Computed values

tetragonal NaNiAs [P4/nmm, No. 129]
functional: r²SCAN+rVV10
net magnetization: 0.00 Bohr magnetons per atom

tetragonal AgLaF4 [I4/mcm, No. 140]
functional: r²SCAN
net magnetization: 0.00 Bohr magnetons per atom

orthorhombic dichlorine tetroxide [P2_12_12_1, No. 19]
functional: HSE06+D3
net magnetization: 0.00 Bohr magnetons per atom

monoclinic Mn2VSbO6 [P2_1/c, No. 14]
functional: r²SCAN+U
net magnetization: 0.00 Bohr magnetons per atom